dissociative (e,2e) reaction of gas-phase MoCl4(OH) leading to neutral MoCl3(OH) and the Cl⁺ ion / B2GP-PLYP-D3(BJ)//ωB97X-D3(BJ) (remark: not checked against measurements) / reaction threshold energy from thermochemistry at 0 K 15.24 eV
oxygen vacancy (V_O) in the vicinity of the Al2O3/GaN(0001) interface, 1.1 Å into the amorphous Al2O3 from interface 1, the Ga face, (0001), of GaN against Al2O3, total charge +1, reaction: H in the O vacancy → the vacancy + H on a nearby anion / HISS (remark: one path at one site in one model; not checked against measurements) / E_TS − E_IS 2.17 eV / reverse reaction barrier 0.76 eV / ΔE = E_final − E_initial 1.41 eV
Co-segregated Cu(111)/Ru(0001) coincidence interface, interfacial solute density of one atom per 0.72 nm², 13:12 surface cells in coincidence at 16.1°, ruthenium layer strained by -2.7% and -2.7% / PBEsol (remark: the same calculation in r2SCAN missed its lab check; an idealized interface, with no sites tried inside the Ru; the conductor would break within itself first) / solute-induced change in the work of separation per solute atom in the Rice-Wang model, solute on the Cu side after fracture (negative = embrittling) 0.28 eV
amorphous phase of InGaZnO4 (3 K/ps quench), nearest metal to an H on metal at an O vacancy holding one H (charge +1) / HSE06 on r2SCAN geometries (remark: such values missed their lab check; a learned potential made the glass; most sites include a lasting rearrangement of the glass) / average absolute value of e²qQ/h (C_Q) for ⁷¹Ga at 9 such sites occupied by gallium 17.3 MHz / ⁷¹Ga QCC magnitude (C_Q), min. of 9 sites where the metal is Ga 10.7 MHz / ⁷¹Ga nuclear quadrupole coupling constant C_Q (largest absolute value, 9 sites with Ga in that position) 22.9 MHz / 1σ scatter in the magnitude of C_Q(⁷¹Ga) over 9 sites occupied by Ga 3.9 MHz